Simulation summary

Crystal  Symmetry  Case  Functional  Remark  Minimum stable defect charge q [e]
HfO$_{2}$  No. 29  $\mathrm{F_{O}}$–$\mathrm{Al_{Hf}}$ center  HSE06  shallow levels aren't counted  -2
alpha-Al2O3  R-3c  La on Al's site next to a vacancy of O  HSE06  shallow levels aren't counted  -2